DFT results

We ran PET-OMat-S (machine-learned potential) on CoNi<sub>2</sub>B<sub>3</sub> (Amm2, No. 38) and found that its lowest optical-branch frequency at the BZ center (negative for an imaginary mode) is 135.1 cm-1.
When TlCdCl3 (Pm-3m) is calculated with PBEsol, the lowest optical-branch frequency at the BZ center (negative for an imaginary mode) is -44.11 cm-1.
We ran SevenNet-0 (machine-learned potential) on Co<sub>2</sub>Pt<sub>2</sub>PdNi (C2/m, No. 12) and found that its lowest optical-branch frequency at the BZ center (negative for an imaginary mode) is 68.46 cm-1.
When wurtzite AlN is calculated with PBE, the lowest optical-branch frequency at the BZ center (negative for an imaginary mode) is 237.4 cm-1, the average high-frequency dielectric constant is 4.543, the direction-averaged n(0) is 2.131 and the extraordinary minus ordinary refractive index is 0.051. When AlN (P63mc) is measured, the electronic permittivity is 4.6 and the refractive index is 2.2.
We ran PBEsol+U on KLaZr<sub>2</sub>O<sub>6</sub> (P4/mmm, No. 123) and found that its lowest optical-branch frequency at the BZ center (negative for an imaginary mode) is -79.73 cm-1.
When 1T-VSe<sub>2</sub> (P-3m1, No. 164) (cell parameters taken from PtSe<sub>2</sub>) is calculated with PBE+D3(BJ), the lowest optical-branch frequency at the BZ center (negative for an imaginary mode) is 112.6 cm-1.
We ran MACE-MPA-0 (machine-learned potential) on Cu<sub>2</sub>GaAlO<sub>4</sub> (P-3m1, No. 164) and found that its lowest optical-branch frequency at the BZ center (negative for an imaginary mode) is 62.41 cm-1.
When rhombohedral MoSe<sub>2</sub> is calculated with rVV10, the lowest optical-branch frequency at the BZ center (negative for an imaginary mode) is 157.8 cm-1.
When Sn4Ge2Se3Te3 (P2/m) is calculated with LDA, the lowest optical-branch frequency at the BZ center (negative for an imaginary mode) is -81.51 cm-1.
We ran PET-OMat-S (machine-learned potential) on Zn2SSe (P63mc) (+2% biaxial strain in the (0001) plane) and found that its lowest optical-branch frequency at the BZ center (negative for an imaginary mode) is 45.84 cm-1.
We ran PET-OMat-S (machine-learned potential) on Ti<sub>2</sub>Nb<sub>3</sub>MoN<sub>6</sub> (Cm, No. 8) and found that its lowest optical-branch frequency at the BZ center (negative for an imaginary mode) is -84.61 cm-1.
We ran PET-OMAD-S (machine-learned potential) on cubic CdTe (+1% [001] uniaxial strain) and found that its lowest optical-branch frequency at the BZ center (negative for an imaginary mode) is 142.5 cm-1.
We ran PBEsol on SiGe (P3m1) (+3.6% uniaxial strain along [11-20], other dimensions held) and found that its lowest optical-branch frequency at the BZ center (negative for an imaginary mode) is 52.89 cm-1.
We ran PET-OMat-S (machine-learned potential) on Sn<sub>2</sub>GeSi (Pmm2, No. 25) (ε<sub>biax</sub> = -2% in the (001) plane) and found that its lowest optical-branch frequency at the BZ center (negative for an imaginary mode) is 53.07 cm-1.
When AuCu<sub>3</sub>O<sub>2</sub> (R-3m, No. 166) is calculated with SevenNet-l3i5 (machine-learned potential), the lowest optical-branch frequency at the BZ center (negative for an imaginary mode) is 57.45 cm-1.
When Pd2GeSi (P21/m) is calculated with PET-OMat-S (machine-learned potential), the lowest optical-branch frequency at the BZ center (negative for an imaginary mode) is 83.81 cm-1.
We ran SevenNet-0 (machine-learned potential) on Pt6Ge2Si (P-62m) and found that its lowest optical-branch frequency at the BZ center (negative for an imaginary mode) is -57.94 cm-1.
When Ni<sub>4</sub>GeSi<sub>3</sub> (Pm, No. 6) is calculated with SevenNet-0 (machine-learned potential), the lowest optical-branch frequency at the BZ center (negative for an imaginary mode) is 103.1 cm-1.
When TaNbIr<sub>2</sub> (P4/mmm, No. 123) (ε<sub>biax</sub> = +0.8% in the (001) plane) is calculated with MACE-MPA-0 (machine-learned potential), the lowest optical-branch frequency at the BZ center (negative for an imaginary mode) is 72.00 cm-1.
We ran LDA on YAl<sub>3</sub>O<sub>6</sub> (R3, No. 146) and found that its lowest optical-branch frequency at the BZ center (negative for an imaginary mode) is 166.2 cm-1 and its average high-frequency dielectric constant is 3.725.
When Bi2RuTiO6 (R3) is calculated with MACE-MPA-0 (machine-learned potential), the lowest optical-branch frequency at the BZ center (negative for an imaginary mode) is 36.45 cm-1.
We ran PBEsol on RhPtAl<sub>2</sub> (P4/mmm, No. 123) and found that its lowest optical-branch frequency at the BZ center (negative for an imaginary mode) is 103.1 cm-1.
When Ca<sub>2</sub>ZnP<sub>2</sub> (I4/mmm, No. 139) is calculated with PBEsol, the lowest optical-branch frequency at the BZ center (negative for an imaginary mode) is 64.52 cm-1.
When SnRuSr2O6 (I4/m, no. 87) is calculated with MACE-MPA-0 (machine-learned potential), the lowest optical-branch frequency at the BZ center (negative for an imaginary mode) is -70.85 cm-1.